Calculated properties

With r²SCAN on r²SCAN+rVV10 geometries, we obtain for a slab model of the monoclinic Hf0.5Zr0.5O2 (-111) surface (P21/c, free-standing, 6 cation layers) (Hf and Zr in alternate planes, with 2 H2O taken up on each face, doped with 2 Y for Hf and 1 O vacancy per 44 Å² cell, dopants in the outermost cation layer at the face with the higher vacuum level before doping) (remark: not checked against measurements; sensitive to the arrangement of H) a change on doping in the vacuum-level step (face with the higher vacuum level before doping minus face with the lower vacuum level before doping) of -1.48 eV.
Calculations on an unsupported 6-cation-layer Hf0.5Zr0.5O2 (101) slab cleaved from the tetragonal P42/nmc phase (indexed on a 3.6 × 3.6 × 5.2 Å cell, Hf and Zr in alternate planes, with 2 H2O taken up on each face, doped with 2 La for Hf and 1 O vacancy per 45 Å² cell, dopants in the outermost cation layer at the face with the higher vacuum level before doping) with LDA on r²SCAN+rVV10 geometries (remark: not checked against measurements; includes a lasting rearrangement of the host; sensitive to the arrangement of H) yield a change on doping in the vacuum-level step (face with the higher vacuum level before doping minus face with the lower vacuum level before doping) of -0.86 eV.